First-principles data

TlCrS2 (R3m) | r²SCAN+rVV10 | effective hole mass m_h* along the direction of largest mass 1.40 m_0 | splitting between the top two valence bands at the VBM 0.86 eV | closest approach in energy of the next band to the lowest conduction band in the vicinity of the CBM 1.42 eV | closest approach in energy of the top valence band to the next lower band around the VBM 0.73 eV
PbAlI₅ (#85) | r²SCAN+rVV10 | effective hole mass m_h* along the direction of largest mass 3.59 m_0 | splitting between the top two valence bands at the VBM 0.00 eV | closest approach in energy of the next band to the lowest conduction band in the vicinity of the CBM 0.00 eV | closest approach in energy of the top valence band to the next lower band around the VBM 0.00 eV | limited electron density-of-states effective mass 1.65 m_0
B₂SeS (#160) | r²SCAN | effective hole mass m_h* along the direction of largest mass 2.06 m_0 | hole DOS mass 1.19 m_0 | splitting between the top two valence bands at the VBM 0.79 eV | closest approach in energy of the top valence band to the next lower band around the VBM 0.69 eV | limited electron density-of-states effective mass 3.04 m_0
SrPb₂O₃ (#198) | r²SCAN | effective hole mass m_h* along the direction of largest mass 0.32 m_0 | splitting between the top two valence bands at the VBM 1.00 eV | closest approach in energy of the next band to the lowest conduction band in the vicinity of the CBM 0.00 eV | closest approach in energy of the top valence band to the next lower band around the VBM 0.88 eV | energy separation between the CBM and the opposite-spin conduction band edge 0.00 eV | abs(E_v↑ − E_v↓) 0.00 eV
defect chalcopyrite CdGa₂Te₄ (#82) | r²SCAN+rVV10 | effective hole mass m_h* along the direction of largest mass 0.60 m_0 | splitting between the top two valence bands at the VBM 0.00 eV | closest approach in energy of the next band to the lowest conduction band in the vicinity of the CBM 0.08 eV | closest approach in energy of the top valence band to the next lower band around the VBM 0.00 eV | energy separation between the CBM and the opposite-spin conduction band edge 0.00 eV | abs(E_v↑ − E_v↓) 0.00 eV
KGeP (R3m) | r²SCAN+rVV10 | effective hole mass m_h* along the direction of largest mass 2.41 m_0 | splitting between the top two valence bands at the VBM 0.92 eV | closest approach in energy of the next band to the lowest conduction band in the vicinity of the CBM 1.07 eV | closest approach in energy of the top valence band to the next lower band around the VBM 0.82 eV | max(⟨m_e*⟩, ⟨m_h*⟩) 0.43 m_0 | contrast between the preferred directions of electrons and holes 30.2
RbTlBi₂S₄ (#10) | r²SCAN | effective hole mass m_h* along the direction of largest mass 0.40 m_0 | splitting between the top two valence bands at the VBM 1.34 eV | closest approach in energy of the next band to the lowest conduction band in the vicinity of the CBM 0.54 eV | closest approach in energy of the top valence band to the next lower band around the VBM 1.05 eV | energy separation between the CBM and the opposite-spin conduction band edge 0.00 eV | abs(E_v↑ − E_v↓) 0.00 eV
Zn₃SeS₂ (#31) | r²SCAN (remark: or more) | effective hole mass m_h* along the direction of largest mass 50 m_0
BaSnS₂ (#14) | r²SCAN+rVV10 | effective hole mass m_h* along the direction of largest mass 3.40 m_0 | splitting between the top two valence bands at the VBM 0.17 eV | closest approach in energy of the next band to the lowest conduction band in the vicinity of the CBM 0.00 eV | closest approach in energy of the top valence band to the next lower band around the VBM 0.00 eV
YAgSe₂ (#19) | r²SCAN | effective hole mass m_h* along the direction of largest mass 0.86 m_0 | splitting between the top two valence bands at the VBM 0.37 eV | closest approach in energy of the next band to the lowest conduction band in the vicinity of the CBM 0.00 eV | closest approach in energy of the top valence band to the next lower band around the VBM 0.26 eV
Li₂PbSiO₄ (#121) | r²SCAN | effective hole mass m_h* along the direction of largest mass 1.99 m_0 | splitting between the top two valence bands at the VBM 1.43 eV | closest approach in energy of the next band to the lowest conduction band in the vicinity of the CBM 1.02 eV | closest approach in energy of the top valence band to the next lower band around the VBM 1.29 eV | energy separation between the CBM and the opposite-spin conduction band edge 0.00 eV | abs(E_v↑ − E_v↓) 0.00 eV
Rb₄TiO₄ (#82) | r²SCAN | effective hole mass m_h* along the direction of largest mass 18.96 m_0 | splitting between the top two valence bands at the VBM 0.06 eV | closest approach in energy of the next band to the lowest conduction band in the vicinity of the CBM 2.76 eV | closest approach in energy of the top valence band to the next lower band around the VBM 0.00 eV
α-LiGaO₂ (#166) | r²SCAN | effective hole mass m_h* along the direction of largest mass 1.71 m_0 | splitting between the top two valence bands at the VBM 1.03 eV | closest approach in energy of the next band to the lowest conduction band in the vicinity of the CBM 2.93 eV | closest approach in energy of the top valence band to the next lower band around the VBM 0.11 eV | energy separation between the CBM and the opposite-spin conduction band edge 0.00 eV | abs(E_v↑ − E_v↓) 0.00 eV
AgAuBr₂Cl₂ (#15) | r²SCAN | effective hole mass m_h* along the direction of largest mass 10.1 m_0 | splitting between the top two valence bands at the VBM 0.34 eV | closest approach in energy of the next band to the lowest conduction band in the vicinity of the CBM 0.30 eV | closest approach in energy of the top valence band to the next lower band around the VBM 0.02 eV | average in-plane electron effective mass (r2SCAN) 1.46 m_0
matlockite-type BaHBr | r²SCAN+rVV10 | effective hole mass m_h* along the direction of largest mass 2.59 m_0 | splitting between the top two valence bands at the VBM 0.94 eV | closest approach in energy of the next band to the lowest conduction band in the vicinity of the CBM 1.06 eV | closest approach in energy of the top valence band to the next lower band around the VBM 0.70 eV | max(⟨m_e*⟩, ⟨m_h*⟩) 1.12 m_0 | ⟨m*⟩(heavier carrier)/⟨m*⟩(lighter carrier) 2.17
cubic BaSnO₃ (#221) | r²SCAN | effective hole mass m_h* along the direction of largest mass 1.94 m_0 | splitting between the top two valence bands at the VBM 0.00 eV | closest approach in energy of the next band to the lowest conduction band in the vicinity of the CBM 3.92 eV | closest approach in energy of the top valence band to the next lower band around the VBM 0.00 eV | energy separation between the CBM and the opposite-spin conduction band edge 0.00 eV | abs(E_v↑ − E_v↓) 0.00 eV
CaMg₃GeN₄ (#8) | a calculation of effective masses (r²SCAN on HSE06's structure, without spin-orbit coupling) (remark: or more) | effective hole mass m_h* along the direction of largest mass 50 m_0
SiSe₂ (#122) | r²SCAN+rVV10 | effective hole mass m_h* along the direction of largest mass 1.16 m_0 | splitting between the top two valence bands at the VBM 0.67 eV | closest approach in energy of the next band to the lowest conduction band in the vicinity of the CBM 0.00 eV | closest approach in energy of the top valence band to the next lower band around the VBM 0.32 eV
TlTaF₆ (#148) | r²SCAN | effective hole mass m_h* along the direction of largest mass 1.93 m_0 | splitting between the top two valence bands at the VBM 1.62 eV | closest approach in energy of the next band to the lowest conduction band in the vicinity of the CBM 0.00 eV | closest approach in energy of the top valence band to the next lower band around the VBM 1.51 eV | max(⟨m_e*⟩, ⟨m_h*⟩) 7.81 m_0 | ⟨m*⟩(heavier carrier)/⟨m*⟩(lighter carrier) 4.17
AlS (#160) | r²SCAN+rVV10 | effective hole mass m_h* along the direction of largest mass 5.27 m_0 | splitting between the top two valence bands at the VBM 1.76 eV | closest approach in energy of the next band to the lowest conduction band in the vicinity of the CBM 1.56 eV | closest approach in energy of the top valence band to the next lower band around the VBM 1.68 eV
Hg2WO4 (C2/c) | r²SCAN+rVV10 | effective hole mass m_h* along the direction of largest mass 1.17 m_0 | splitting between the top two valence bands at the VBM 1.00 eV | closest approach in energy of the next band to the lowest conduction band in the vicinity of the CBM 0.04 eV | closest approach in energy of the top valence band to the next lower band around the VBM 0.79 eV | energy separation between the CBM and the opposite-spin conduction band edge 0.00 eV | abs(E_v↑ − E_v↓) 0.00 eV
emplectite (BiCuS₂) | r²SCAN+rVV10 | effective hole mass m_h* along the direction of largest mass 3.82 m_0 | splitting between the top two valence bands at the VBM 0.05 eV | closest approach in energy of the next band to the lowest conduction band in the vicinity of the CBM 0.00 eV | closest approach in energy of the top valence band to the next lower band around the VBM 0.00 eV | heaviest directional mass among electrons and holes 3.82 m_0
KMn₂SbSe (#12) | r²SCAN+rVV10 (remark: or more) | effective hole mass m_h* along the direction of largest mass 50 m_0
hexagonal delafossite CuScO₂ | r²SCAN | effective hole mass m_h* along the direction of largest mass 11.01 m_0 | splitting between the top two valence bands at the VBM 0.00 eV | closest approach in energy of the next band to the lowest conduction band in the vicinity of the CBM 0.38 eV | closest approach in energy of the top valence band to the next lower band around the VBM 0.00 eV | max(⟨m_e*⟩, ⟨m_h*⟩) 3.23 m_0 | ⟨m*⟩(heavier carrier)/⟨m*⟩(lighter carrier) 2.78
GeIBr (#156) | r²SCAN+rVV10 | effective hole mass m_h* along the direction of largest mass 1.30 m_0 | splitting between the top two valence bands at the VBM 0.93 eV | closest approach in energy of the next band to the lowest conduction band in the vicinity of the CBM 0.67 eV | closest approach in energy of the top valence band to the next lower band around the VBM 0.78 eV | mean valence-band hole mass parallel to the layers 1.25 m_0
Li₈ThO₆ (#148) | r²SCAN | effective hole mass m_h* along the direction of largest mass 3.18 m_0 | splitting between the top two valence bands at the VBM 0.27 eV | closest approach in energy of the next band to the lowest conduction band in the vicinity of the CBM 0.95 eV | closest approach in energy of the top valence band to the next lower band around the VBM 0.13 eV
CrO(OH) (#160) | r²SCAN+rVV10 | effective hole mass m_h* along the direction of largest mass 4.11 m_0 | splitting between the top two valence bands at the VBM 0.17 eV | closest approach in energy of the next band to the lowest conduction band in the vicinity of the CBM 0.02 eV | closest approach in energy of the top valence band to the next lower band around the VBM 0.09 eV
TlSn₂Se₂Cl (#31) | r²SCAN | effective hole mass m_h* along the direction of largest mass 35.11 m_0 | splitting between the top two valence bands at the VBM 0.06 eV | closest approach in energy of the next band to the lowest conduction band in the vicinity of the CBM 0.18 eV | closest approach in energy of the top valence band to the next lower band around the VBM 0.02 eV | average in-plane hole effective mass (r2SCAN) 0.15 m_0
Cd₂(SO₄)S (#122) | r²SCAN | effective hole mass m_h* along the direction of largest mass 22.39 m_0 | splitting between the top two valence bands at the VBM 0.00 eV | closest approach in energy of the next band to the lowest conduction band in the vicinity of the CBM 2.67 eV | closest approach in energy of the top valence band to the next lower band around the VBM 0.00 eV
K2HgO2 (I4/mmm) | a calculation of effective masses (r²SCAN on HSE06's structure, without spin-orbit coupling) (remark: or more) | effective hole mass m_h* along the direction of largest mass 50 m_0
Ca₅Si₂N₆ (#12) | r²SCAN | effective hole mass m_h* along the direction of largest mass 6.05 m_0 | splitting between the top two valence bands at the VBM 0.19 eV | smallest direct gap between the first and second conduction bands near the band edge 0.08 eV | closest approach in energy of the top valence band to the next lower band around the VBM 0.03 eV | energy separation between the CBM and the opposite-spin conduction band edge 0.00 eV | abs(E_v↑ − E_v↓) 0.00 eV
NbSe₂I₂ (#2) | r²SCAN+rVV10 | effective hole mass m_h* along the direction of largest mass 3.98 m_0 | splitting between the top two valence bands at the VBM 0.72 eV | closest approach in energy of the next band to the lowest conduction band in the vicinity of the CBM 0.52 eV | closest approach in energy of the top valence band to the next lower band around the VBM 0.58 eV | mean valence-band hole mass parallel to the layers 2.72 m_0